* gallium-doped Hf0.5Zr0.5O2 in the polar Pca2_1 phase, Ga on 6.25% of cation sites with compensating V_O on 1.56% of O sites, coherently strained (001) film, -3% biaxial, disorder represented by one Hf15Zr15Ga2O63 quasirandom cell, single ferroelectric domain, 1-axis long, 3-axis parallel to the fluorite-referenced polarization: DFT-r2SCAN (remark: not checked against measurements) e31 -0.28 C m⁻², e32 -1.76 C m⁻², e15 0.09 C m⁻², e24 1.01 C m⁻²
* wurtzite-structure AlN with 33.3% of its cation sites occupied by La, (0001) layer biaxially strained by -3%, one quasi-random Al32La16N48 structure, one polar domain: DFT-r2SCAN (remark: not checked against measurements) e31 -0.88 C m⁻², e15 -0.91 C m⁻², e31,eff of a substrate-clamped thin film -0.90 C m⁻²
* Be-Zr co-doped wurtzite AlN with 12.5% Be and 12.5% Zr on the cation sites, stress-free, Al36Be6Zr6N48 SQS supercell, one configuration, monodomain: DFT (LDA) (remark: not checked against measurements; linear only in small strains) e31 -0.82 C m⁻², e15 -0.28 C m⁻², e31,eff of a substrate-clamped thin film -2.00 C m⁻²
* wurtzite GaN with Sr on 16.7% of the cation sites and Ge on 16.7% of the cation sites, stress-free, one quasi-random Ga32Sr8Ge8N48 cell, single domain: r2SCAN+rVV10 (remark: not checked against measurements; linear only in small strains) e31 -0.58 C m⁻², e15 -0.32 C m⁻², e31,eff of a substrate-clamped thin film -0.29 C m⁻²
* dysprosium-doped Hf0.5Zr0.5O2 in the polar Pca2_1 phase, Dy on 12.5% of cation sites with compensating V_O on 3.12% of O sites, fully relaxed, one Hf14Zr14Dy4O62 special quasirandom structure (SQS), single-domain, x_1 along the long axis and x_3 along P, with P referenced to fluorite: DFT (LDA) (remark: not checked against measurements) e31 0.46 C m⁻², e32 -1.07 C m⁻², e15 0.30 C m⁻², e24 0.92 C m⁻²
* Ca-Nb co-doped wurtzite GaN with 33.3% Ca and 16.7% Nb on the cation sites, stress-free, Ga24Ca16Nb8N48 SQS supercell, one configuration, monodomain: r2SCAN+rVV10 (remark: not checked against measurements) e31 -0.26 C m⁻², e15 -0.29 C m⁻², e31,eff of a substrate-clamped thin film -1.07 C m⁻²
* Hf-doped wurtzite GaN with Hf on 18.8% of cation sites and charge-compensating vacancies on 6.25% of cation sites, stress-free, Ga36Hf9N48 SQS supercell, one configuration, monodomain: DFT-r2SCAN (remark: not checked against measurements) e31 -0.37 C m⁻², e15 -0.25 C m⁻², e31,eff of a substrate-clamped thin film -0.80 C m⁻²
* Zr-doped wurtzite Al0.75Sc0.25N with Zr on 6.25% of cation sites and charge-compensating vacancies on 2.08% of cation sites, (0001) layer biaxially strained by +3%, one quasi-random Al32Sc12Zr3N48 structure, one polar domain: r2SCAN+rVV10 (remark: not checked against measurements) e31 -0.66 C m⁻², e15 -0.02 C m⁻², e31,eff of a substrate-clamped thin film -30.34 C m⁻²
* erbium-doped HfO2 in the polar Pca2_1 phase, Er on 18.8% of cation sites with compensating V_O on 4.69% of O sites, fully relaxed, one Hf26Er6O61 special quasirandom structure (SQS), single-domain, x_1 along the long axis and x_3 along P, with P referenced to fluorite: DFT-PBEsol (remark: not checked against measurements; the polar phase is strongly distorted) e31 1.62 C m⁻², e32 0.43 C m⁻², e15 0.39 C m⁻², e24 0.76 C m⁻²
* Ti-substituted Pca2₁ ZrO2, 18.8% of cation sites, fully relaxed, one Zr26Ti6O64 special quasirandom structure (SQS), single-domain, x_1 along the long axis and x_3 along P, with P referenced to fluorite: r2SCAN+rVV10 (remark: not checked against measurements) e31 -5.76 C m⁻², e32 -3.99 C m⁻², e15 -0.95 C m⁻², e24 0.50 C m⁻²
* wurtzite GaN with Sb on 33.3% of the cation sites, stress-free, one quasi-random Ga32Sb16N48 cell, single domain: DFT-HSE06 (remark: not checked against measurements) e31 -0.75 C m⁻², e15 0.03 C m⁻², e31,eff of a substrate-clamped thin film 0.04 C m⁻²
* polar orthorhombic (Pca21) Hf0.5Zr0.5O2 with Ga on 12.5% of the cation sites and Ta on 12.5% of the cation sites, stress-free, one quasi-random Hf12Zr12Ga4Ta4O64 cell, single domain, axis 1 the long one and 3 along the polarization as counted from fluorite: DFT-r2SCAN (remark: not checked against measurements; the polar phase is strongly distorted) e31 -3.99 C m⁻², e32 -3.37 C m⁻², e15 -0.57 C m⁻², e24 0.54 C m⁻²
* polar orthorhombic (Pca2_1) HfO2, La on 12.5% of cation sites, Ti on 6.25% of cation sites, compensating O vacancies on 3.12% of O sites, fully relaxed, one Hf26La4Ti2O62 special quasirandom structure (SQS), single-domain, x_1 along the long axis and x_3 along P, with P referenced to fluorite: DFT-HSE06 (remark: not checked against measurements; the polar phase is strongly distorted) e31 -1.37 C m⁻², e32 -0.58 C m⁻², e15 -0.31 C m⁻², e24 0.39 C m⁻²
* aluminum-doped ZrO2 in the polar Pca2_1 phase, Al on 6.25% of cation sites with compensating V_O on 1.56% of O sites, fully relaxed, one Zr30Al2O63 special quasirandom structure (SQS), single-domain, x_1 along the long axis and x_3 along P, with P referenced to fluorite: r2SCAN+rVV10 (remark: not checked against measurements) e31 -1.21 C m⁻², e32 -2.07 C m⁻², e15 -0.14 C m⁻², e24 1.05 C m⁻²
* yttrium-doped HfO2 in the polar Pca2_1 phase, Y on 12.5% of cation sites with compensating V_O on 3.12% of O sites, coherently strained (111) film, +2% biaxial, disorder represented by one Hf28Y4O62 quasirandom cell, single ferroelectric domain, 1-axis long, 3-axis parallel to the fluorite-referenced polarization: DFT-r2SCAN (remark: not checked against measurements) e31 -3.26 C m⁻², e32 -2.38 C m⁻², e15 -0.46 C m⁻², e24 0.99 C m⁻²
* polar orthorhombic (Pca2_1) ZrO2, Y on 12.5% of cation sites, Ge on 6.25% of cation sites, compensating O vacancies on 3.12% of O sites, fully relaxed, one Zr26Y4Ge2O62 special quasirandom structure (SQS), single-domain, x_1 along the long axis and x_3 along P, with P referenced to fluorite: DFT-HSE06 (remark: not checked against measurements; the polar phase is strongly distorted) e31 -0.14 C m⁻², e32 -0.79 C m⁻², e15 0.09 C m⁻², e24 0.80 C m⁻²
* polar Pca2₁ phase of Hf0.5Zr0.5O2 with 6.25 cat.% V and N on 3.12% of anion sites, fully relaxed, one Hf15Zr15V2O62N2 special quasirandom structure (SQS), single-domain, x_1 along the long axis and x_3 along P, with P referenced to fluorite: DFT-PBEsol (remark: not checked against measurements) e31 -2.50 C m⁻², e32 -1.99 C m⁻², e15 -0.47 C m⁻², e24 0.66 C m⁻²
* Ca-Si co-doped wurtzite AlN with 16.7% Ca and 16.7% Si on the cation sites, (0001) layer biaxially strained by -1%, one quasi-random Al32Ca8Si8N48 structure, one polar domain: DFT-r2SCAN (remark: not checked against measurements) e31 -0.70 C m⁻², e15 -0.42 C m⁻², e31,eff of a substrate-clamped thin film -0.89 C m⁻²
* polar orthorhombic (Pca21) ZrO2 with Y on 12.5% of the cation sites and compensating vacancies on 3.12% of the O sites, with the dopants filling adjacent cation planes in turn, normal to the polar phase's c axis, stress-free, Zr28Y4O62 cell, single domain, axis 1 the long one and 3 along the polarization as counted from fluorite: r2SCAN+rVV10 (remark: not checked against measurements; the polar phase is strongly distorted) e31 1.54 C m⁻², e32 -1.17 C m⁻², e15 0.19 C m⁻², e24 1.00 C m⁻²